At the PBEsol level, GdY3Cu2O8 (space group Amm2) (+2% uniaxial strain along [010], other dimensions held) shows an average DOS within approximately ±0.4 eV of the Fermi level of 0.135 states/eV per atom, a spin polarisation in the vicinity of the Fermi level of 7.71 %, a maximum atom-resolved spin moment of 6.844 μB, an energy difference ΔE with respect to the unstrained lattice of 5.627 meV atom⁻¹ and a uniaxial tensile stress (negative in compression) of 7.299 GPa. According to PBEsol, orthorhombic Y4IrTe3 (space group No. 65) (P2/m order) (remark: doubtful: a label or description may not fit the structure that was computed) has an average DOS within approximately ±0.4 eV of the Fermi level of 0.613 states/eV per atom and a total energy with respect to the Cmmm-ordered phase of 0.001 meV atom⁻¹. At the PBEsol level, orthorhombic Sr4Ni5Pd3Sn2Ge6 (space group No. 42) shows an average DOS within approximately ±0.4 eV of the Fermi level of 0.590 states/eV per atom. At the AM05 level, Ca3CoNb2O9 (space group P-3m1) shows an average DOS within approximately ±0.4 eV of the Fermi level of 0.236 states/eV per atom, a spin polarisation in the vicinity of the Fermi level of -72.87 % and a maximum atom-resolved spin moment of 2.536 μB. According to OFR2, hexagonal BaCaSi4 (space group No. 191) has an average DOS within approximately ±0.4 eV of the Fermi level of 0.501 states/eV per atom. According to r²SCAN+D3(BJ), orthorhombic W3ZrS6Te2 (space group No. 44) (-1% uniaxial strain along [001]) has an average DOS within approximately ±0.4 eV of the Fermi level of 0.380 states/eV per atom, an energy difference ΔE with respect to the unstrained lattice of 1.167 meV atom⁻¹ and a uniaxial tensile stress (negative in compression) of -1.725 GPa. At the PBEsol level, hexagonal W3GaC2 (space group No. 194) shows an average DOS within approximately ±0.4 eV of the Fermi level of 0.586 states/eV per atom. At the HSE06 level, monoclinic PbSn4ZnSe6 (space group No. 10) shows an average DOS within approximately ±0.4 eV of the Fermi level of 0.041 states/eV per atom. At the r2SCAN level, orthorhombic Ba3NiRu2Ir3As6 (space group No. 22) (+1.2% biaxial strain in the (100) plane) shows an average DOS within approximately ±0.4 eV of the Fermi level of 0.559 states/eV per atom, an energy difference ΔE with respect to the unstrained lattice of 3.008 meV atom⁻¹ and a half-trace of the in-plane stress tensor (compression negative) of 1.800 GPa. According to HSE06, triclinic Pd8Ni3Pt (space group No. 1) (+1.6% uniaxial strain along [100]) has an average DOS within approximately ±0.4 eV of the Fermi level of 0.393 states/eV per atom, a spin polarisation in the vicinity of the Fermi level of -35.43 % and a maximum atom-resolved spin moment of 1.471 μB. According to WC, L12 FePd3 (space group Pm-3m) (no spin) has an average DOS within approximately ±0.4 eV of the Fermi level of 2.207 states/eV per atom and a relative energy vs. the run started from ferromagnetic order of 1375 meV per Fe atom. At the r2SCAN level, monoclinic CuPbSiP3 (space group No. 8) (on the lattice of CuGeSiP3) shows an average DOS within approximately ±0.4 eV of the Fermi level of 0.195 states/eV per atom. According to r2SCAN, tetragonal In5GaSe8 (space group No. 82) has an average DOS within approximately ±0.4 eV of the Fermi level of 0.257 states/eV per atom. According to PBEsol, tetragonal Co3Ga2Al (space group No. 139) has an average DOS within approximately ±0.4 eV of the Fermi level of 0.585 states/eV per atom. At the LDA level, Zr2FeIr (space group P4/mmm) (spins up-up-down) shows an average DOS within approximately ±0.4 eV of the Fermi level of 0.781 states/eV per atom, a spin polarisation in the vicinity of the Fermi level of 8.25 % and a maximum atom-resolved spin moment of 1.177 μB. According to r2SCAN, Sb6AlN3As4 (space group R3m) has an average DOS within approximately ±0.4 eV of the Fermi level of 0.214 states/eV per atom.